- HfSiO$_4$ in #141, Al–F defect pair ($\mathrm{Al_{Si}}$–$\mathrm{F_{O}}$), charge +1, spin 1/2, about C1 symmetry, nucleus: O with 1 Al at 1.79 Å and 2 Hf at 2.20 to 2.36 Å, with the most spin: r2SCAN on HSE06 geometries (remark: in a test radical the isotropic part was over 25% off the all-electron value) isotropic ¹⁷O hyperfine coupling a -73.8 MHz, axial ¹⁷O hyperfine coupling b (A∥ = a + 2b) -94.3 MHz
- the gas-phase dissociation Y(NHMe)3⁻ → Y(NHMe)2 + NHMe⁻: ωB97M-V//ωB97X-D3(BJ) (remark: not checked against measurements) dissociation energy at 0 K 3.61 eV
- excess argon atom in a-TaN, averaged over supercells, no ZPE correction: PBEsol on rescaled r2SCAN geometries (remark: not checked against measurements; a saddle's energy may be too low, if the glass itself settled; leaves out a cell with no converged saddle; for H in metallic glasses such barriers are mostly above the measured ones; a learned potential made the glass) activation energy of permeation (per atom, from Ar gas) 8.28 eV, activation energy of diffusion 5.26 eV
- unmodified RuAl (110) surface, ordered monolayer of the carboxylic acid C13H26O2 (R-COOH → RCOO* + ½ H2, R = dodecyl), surface density 3.19 molecules per nm², 2 in each cell: rev-vdW-DF2 (remark: r2SCAN+rVV10's magnetism here may be an artefact) number of gauche bonds in the tails 0 per cell, mean number of bonds to the surface 2 per molecule, bond length from the molecule's O to the surface's Al 1.88 Å, mean bond length from the molecule's O to the surface's Ru 2.13 Å
- the gas-phase oxidative addition Ir(hfac)(CO)2 + CH3CH2I → Ir(C2H5)(hfac)I(CO)2, hfac: hexafluoroacetylacetonate: transition-state theory with Eckart tunneling on ωB97M-V//ωB97X-D3(BJ) (remark: this method missed its lab check on rates; may be far slower at low pressure; backside and radical paths weren't searched) log10 of the reaction probability per collision (100 °C, high-pressure limit) -26.0, log10 of the reaction probability per collision (200 °C, high-pressure limit) -21.7, log10 of the reaction probability per collision (300 °C, high-pressure limit) -19.0, log10 of the reaction probability per collision (400 °C, high-pressure limit) -17.0
- Nb$_2$N in #162, W interstitial migration: PBEsol on r2SCAN geometries (remark: not checked against measurements; a lower path may be missing) migration barrier (within the (001) plane) 2.13 eV, upper bound on the migration barrier (in all three dimensions) 2.29 eV
- reaction Si$_2$H$_6$(a) + Cl(a) → SiH$_3$SiH$_2$(a) + HCl(a) on Si-terminated (112) tetragonal MoSi$_2$ precovered to 4.8 Cl per nm², simulation cell of 1.24 nm² in the surface plane: rev-vdW-DF2 (remark: this method missed its lab check on clean surfaces' barriers; the surface itself rearranges; the layer rearranges into a higher form than its reference, and a lower one may exist) activation barrier from the separately adsorbed reactants 1.24 eV, reverse activation barrier from the separately adsorbed products 0.72 eV, energy of the transition state less that on the clean surface, both relative to the gas 0.51 eV
- diffusion of the pair of substitutional W and a vacancy on Ni sites along the Σ3 (111)[1-10] symmetric tilt grain boundary in CsCl-type NiAl: RPBE (remark: not checked against measurements) segregation energy from the same defect in bulk NiAl (negative if bound) -0.49 eV
- monoclinic (P21/c) ZrO2 with Zn on 3.12% of the cation sites and compensating vacancies on 1.56% of the O sites, clamped to the polar phase's (001) plane at +2% biaxial strain, in its own lowest orientation, one quasi-random Zr31ZnO63 cell: LDA (remark: not checked against measurements) energy relative to the polar Pca21 film -70.2 meV per formula unit
- bare wurtzite ZnO(10-10), surface O atom (bonded to 3 Zn, and to Al of the adsorbate; 0.2 Å below the adsorbate-free surface's top heavy atom) beside the adsorbed product of the step AlMe2* → AlMe* + Me* (earlier: AlMe3 monomer dissociates at its bond to Me), coverage 0.75 per nm²: PBEsol ΔSCF on r2SCAN+rVV10 geometries (remark: its lab check passed, but had no case like this; the product may have lower forms) core-level O 1s binding energy (from the vacuum level of the adsorbate-free surface, calibrated to one measured line) 535.40 eV, core-level O 1s binding-energy shift (relative to the substrate's own line) -0.21 eV
- monoclinic HfO$_2$ in #14, F–In defect pair ($\mathrm{F_{O}}$–$\mathrm{In_{Hf}}$), charge -1, spin 1/2, on the O site with 3 Hf at a mean 2.08 Å, about C1 symmetry, nucleus: O with 3 Hf at 2.07 to 2.19 Å and 1 In at 2.41 Å, 2.41 Å from the atom with the most spin: r2SCAN on HSE06 geometries (remark: this charge is never the stable one; in a test radical the isotropic part was over 25% off the all-electron value) isotropic ¹⁷O hyperfine coupling a -71.1 MHz, axial ¹⁷O hyperfine coupling b (A∥ = a + 2b) -2.98 MHz
- hydroxylated monoclinic ZrO2(001), with 7.5 bridging OH per nm², after adsorbing 1.9 HF per nm², removal of one surface atom as H2O(g), 1.07 nm² cell: r2SCAN+rVV10 (remark: not checked against measurements; an upper bound) removal energy (at the easiest site found, with any ligands taken from the surface) 1.31 eV